Simulation summary

As measured, Ga0.5In0.5P (alloy, F-43m) has a band gap of 1.9 eV (298 K, direct, random alloy (disordered Ga/In)).
Task: estimate the GW (G0W0@PBEsol) result for InGaP2 [Cm].
Answer: calculated minimum vertical band gap 1.723 eV

Task: estimate the revPBE result for SiGe [P3m1].
Answer: calculated minimum vertical band gap 0.755 eV

Q: What does DFT (PBE) give for a sheet of Sb2Te3 (-3% biaxial strain in its plane)?
A: The electron affinity χ is 3.94 eV.

Task: estimate the SevenNet-l3i5 (machine-learned potential) result for trigonal NbTaC (niobium tantalum carbide) [P3m1].
Answer: ΔEf -0.58 eV per atom